DFT results

r2SCAN predicts that Zr5Ir3 in No. 193 has an ε2 at 0.5 eV excluding the intraband (Drude) term of 80, an ε2 at 0.75 eV excluding the intraband (Drude) term of 45, an ε2 at 1 eV excluding the intraband (Drude) term of 42, an ε2 at 1.25 eV excluding the intraband (Drude) term of 39, an ε2 at 1.5 eV excluding the intraband (Drude) term of 33 and an ε2 at 2 eV excluding the intraband (Drude) term of 26.